Simulation summary

## ScTaON2 [#12]
r2SCAN results
mass density: 7.17 g/cc
E_coh per atom: 6.95 eV atom⁻¹

## L10 martensite Ni2FeGa
r2SCAN results
mass density: 8.65 g/cc
energy relative to the most stable decomposition products: 24 meV atom⁻¹
E_coh per atom: 4.44 eV atom⁻¹
Fermi-level density of states: 1.09 per eV per atom

## ordered Sn0.25Ge0.25Si0.5 [#147]
r2SCAN results
mass density: 4.24 g/cc
energy relative to the most stable decomposition products: 68 meV atom⁻¹
E_coh per atom: 4.05 eV atom⁻¹
Fermi-level density of states: 0.13 per eV per atom

## In2AlN2 [#1]
r2SCAN results
mass density: 6.09 g/cc
energy relative to the most stable decomposition products: 56 meV atom⁻¹
E_coh per atom: 4.23 eV atom⁻¹
Fermi-level density of states: 0.09 per eV per atom

## In2O [#57]
r2SCAN results
mass density: 6.10 g/cc
E_coh per atom: 3.54 eV atom⁻¹
Fermi-level density of states: 0.14 per eV per atom
lab value: In2O (phase not stated): density = 6.99 g/cm³

## ZnFeO2 [#115]
r2SCAN+U results
mass density: 5.25 g/cc
energy relative to the most stable decomposition products: 49 meV atom⁻¹

## Zn4HfN4 [P1]
r2SCAN results
mass density: 7.71 g/cc
energy relative to the most stable decomposition products: 85 meV atom⁻¹
E_coh per atom: 3.94 eV atom⁻¹

## Li2VSiO5 [#129]
r2SCAN+U results
mass density: 3.21 g/cc
energy relative to the most stable decomposition products: -5 meV atom⁻¹

## V3Fe3Sn4 [#156]
r2SCAN results
mass density: 7.43 g/cc
energy relative to the most stable decomposition products: 65 meV atom⁻¹
E_coh per atom: 4.14 eV atom⁻¹
Fermi-level density of states: 0.47 per eV per atom

## Ti2SnO6 [#15]
r2SCAN+rVV10 results
mass density: 5.19 g/cc
energy relative to the most stable decomposition products: 18 meV atom⁻¹
E_coh per atom: 6.26 eV atom⁻¹

## CuNbO2(CO3) [#56]
r2SCAN results
mass density: 4.41 g/cc
energy relative to the most stable decomposition products: 46 meV atom⁻¹
E_coh per atom: 5.85 eV atom⁻¹

## SrTiO2 [P4/mmm]
r2SCAN+U results
mass density: 4.92 g/cc
energy relative to the most stable decomposition products: 82 meV atom⁻¹
Fermi-level density of states: 0.22 per eV per atom

## B20 MnSi [#198]
r2SCAN results
mass density: 5.83 g/cc
energy relative to the most stable decomposition products: -11 meV atom⁻¹
E_coh per atom: 4.28 eV atom⁻¹
Fermi-level density of states: 0.25 per eV per atom
lab value: density = 5.9 g/cm³ (cubic)

## ScNbO3 [#1]
r2SCAN results
mass density: 5.33 g/cc
E_coh per atom: 7.05 eV atom⁻¹

## Ag3AlP2 [#4]
r2SCAN+rVV10 results
mass density: 6.11 g/cc
energy relative to the most stable decomposition products: 74 meV atom⁻¹
E_coh per atom: 3.57 eV atom⁻¹
Fermi-level density of states: 0.13 per eV per atom

## Mg5B2 [P-6m2]
r2SCAN results
mass density: 2.03 g/cc
energy relative to the most stable decomposition products: 21 meV atom⁻¹
E_coh per atom: 3.05 eV atom⁻¹
Fermi-level density of states: 0.27 per eV per atom

## Sc6Ni8Ir8Si7 [#225]
r2SCAN results
mass density: 10.27 g/cc
energy relative to the most stable decomposition products: 15 meV atom⁻¹
Fermi-level density of states: 0.47 per eV per atom

## YCu2O4 [#15]
r2SCAN results
mass density: 6.13 g/cc
energy relative to the most stable decomposition products: -47 meV atom⁻¹
E_coh per atom: 5.23 eV atom⁻¹

## Cu2Ga2O5 [#33]
r2SCAN results
mass density: 6.41 g/cc
energy relative to the most stable decomposition products: 67 meV atom⁻¹
E_coh per atom: 4.51 eV atom⁻¹

## Zr3MnCuAs4 [#186]
r2SCAN results
mass density: 6.69 g/cc
energy relative to the most stable decomposition products: 65 meV atom⁻¹
E_coh per atom: 4.89 eV atom⁻¹
Fermi-level density of states: 0.41 per eV per atom

## Ni2TaO4 [#10]
r2SCAN+U results
mass density: 6.52 g/cc
energy relative to the most stable decomposition products: 299 meV atom⁻¹

## Rh32Be15Si17 [Im-3m]
r2SCAN results
mass density: 8.73 g/cc
energy relative to the most stable decomposition products: 34 meV atom⁻¹
E_coh per atom: 5.67 eV atom⁻¹
Fermi-level density of states: 0.32 per eV per atom

## gamma-LiBO2
r2SCAN results
mass density: 2.90 g/cc
energy relative to the most stable decomposition products: -25 meV atom⁻¹
E_coh per atom: 5.92 eV atom⁻¹
lab value: LiBO2 (P21/c): density = 2.18 g/cm³

## CaMgO2 [#123]
r2SCAN results
mass density: 3.24 g/cc
energy relative to the most stable decomposition products: 370 meV atom⁻¹
E_coh per atom: 5.09 eV atom⁻¹